DFT results

When polar orthorhombic (space group No. 29) Hf0.5Zr0.5O2 with Ge on 6.25% of cation sites and uncompensated V_O on 1.56% of the O sublattice (stress-free, one Hf15Zr15Ge2O63 SQS, monodomain, 1 = long axis, 3 = polarization direction with fluorite as the nonpolar reference) is calculated with DFT (LDA) (remark: not checked against measurements), the piezoelectric constant d33 is -3.5 pm/V, the piezoelectric constant d31 is -1.4 pm/V, the piezoelectric constant d32 is -2.4 pm/V, the piezoelectric constant d15 is -6.3 pm/V, the piezoelectric constant d24 is 12.9 pm/V and the piezoelectric constant d33,f of a clamped film (along c) is -4.75 pm/V. We ran r2SCAN+rVV10 on wurtzite GaN co-doped with Sr (8.33% of cation sites) and Ti (8.33% of cation sites) (σ = 0, monodomain, single SQS configuration, Ga40Sr4Ti4N48) (remark: this method missed its lab check) and found that its piezoelectric constant d33 is 4.0 pm/V, its piezoelectric constant d31 is -1.8 pm/V, its piezoelectric constant d15 is -4.1 pm/V and its piezoelectric constant d33,f of a clamped film (along c) is 2.73 pm/V. When wurtzite ZnO with Sr on 4.17% of the cation sites (stress-free, one quasi-random Zn46Sr2O48 cell, single domain) is calculated with DFT (LDA) (remark: the same calculation in r2SCAN+rVV10 missed its lab check), the piezoelectric constant d33 is 13.4 pm/V, the piezoelectric constant d31 is -6.6 pm/V, the piezoelectric constant d15 is -14.8 pm/V and the piezoelectric constant d33,f of a clamped film (along c) is 6.12 pm/V. We ran DFT (PBEsol) on w-ZnO containing uncompensated V_O at 6.25% of the O sites (unstrained single-domain Zn48O45 supercell) (remark: not checked against measurements; may be wrong, to judge by measurements) and found that its piezoelectric constant d33 is 10.3 pm/V, its piezoelectric constant d31 is -4.9 pm/V, its piezoelectric constant d15 is -10.4 pm/V and its piezoelectric constant d33,f of a clamped film (along c) is 5.66 pm/V. When Pca2₁ Hf0.5Zr0.5O2 with 12.5% Nd on cation sites, compensated by vacancies on 3.12% of O sites (stress-free, one Hf14Zr14Nd4O62 SQS, monodomain, 1 = long axis, 3 = polarization direction with fluorite as the nonpolar reference) is calculated with r2SCAN+rVV10 (remark: not checked against measurements), the piezoelectric constant d33 is -1.9 pm/V, the piezoelectric constant d31 is 1.1 pm/V, the piezoelectric constant d32 is -3.1 pm/V, the piezoelectric constant d15 is 3.1 pm/V, the piezoelectric constant d24 is 9.6 pm/V and the piezoelectric constant d33,f of a clamped film (along c) is -2.70 pm/V. We ran DFT (r2SCAN) on Al,Nb-codoped polar orthorhombic HfO2 (Pca2₁) with 6.25% Al and 6.25% Nb on the cation sites (stress-free, one Hf28Al2Nb2O64 SQS, monodomain, 1 = long axis, 3 = polarization direction with fluorite as the nonpolar reference) (remark: not checked against measurements) and found that its piezoelectric constant d33 is -1.7 pm/V, its piezoelectric constant d31 is -8.7 pm/V, its piezoelectric constant d32 is -1.5 pm/V, its piezoelectric constant d15 is -7.4 pm/V, its piezoelectric constant d24 is 7.6 pm/V and its piezoelectric constant d33,f of a clamped film (along c) is -3.94 pm/V. When wurtzite GaN co-doped with Zn on 8.33% of cation sites and O on 8.33% of anion sites (σ = 0, monodomain, single SQS configuration, Ga44Zn4N44O4) is calculated with DFT (PBEsol) (remark: the same calculation in r2SCAN+rVV10 missed its lab check), the piezoelectric constant d33 is 2.9 pm/V, the piezoelectric constant d31 is -1.6 pm/V, the piezoelectric constant d15 is -3.5 pm/V and the piezoelectric constant d33,f of a clamped film (along c) is 2.13 pm/V. We ran DFT (LDA) on wurtzite AlN co-doped with Li (12.5% of cation sites) and Hf (25% of cation sites) (σ = 0, monodomain, single SQS configuration, Al30Hf12Li6N48) (remark: the same calculation in r2SCAN+rVV10 missed its lab check) and found that its piezoelectric constant d33 is 68.6 pm/V, its piezoelectric constant d31 is -23.2 pm/V, its piezoelectric constant d15 is -1.9 pm/V and its piezoelectric constant d33,f of a clamped film (along c) is 26.13 pm/V.